Task: estimate the PBEsol ΔSCF on HSE06 geometries result for a Zn atom (bonded to 3 O at 1.81 to 1.94 Å; 2.4 Å from the defect's centre; 1.7 Å into the amorphous In3GaZn2O8 from the interface) at an O vacancy (charge +2; 0.1 Å into the amorphous HfO2 from the interface) in a stack of HfO₂ on In₃GaZn₂O₈ (both amorphous) (remark: atoms' shifts narrowly missed their lab check; one small model of the interface; includes a wider rearrangement of the stack; atoms move off their sites).
Answer: Zn 2p CLS vs. mean BE inside defect-free a-In₃GaZn₂O₈ 0.99 eV, Zn 2p initial-state shift with respect to the average binding energy in the interior of the amorphous In₃GaZn₂O₈ without the defect 1.15 eV and Zn 2p final-state shift, referenced to the mean peak position in the interior of the pristine amorphous In₃GaZn₂O₈ -0.16 eV